Simulation summary

r2SCAN gives an N vacancy with added 2 F near the interface of Al2O3 on GaN(0001) (1.5 Å deep in GaN, interface 1, Ga-face (0001) GaN/Al<sub>2</sub>O<sub>3</sub>) (remark: one site in one model; the defect moves or rebonds away from this site; includes a wider rearrangement of the stack; not checked against measurements) a binding energy (positive if bound) relative to 2 separate atoms of interstitial F 5.1 Å into the GaN (Fermi level at the VBM of GaN) of 7.19 eV, a binding energy (positive if bound) relative to 2 separate atoms of interstitial F 5.1 Å into the GaN (Fermi level at mid-gap of GaN) of 7.26 eV and a binding energy (positive if bound) relative to 2 separate atoms of interstitial F 5.1 Å into the GaN (Fermi level at the CBM of GaN) of 4.90 eV.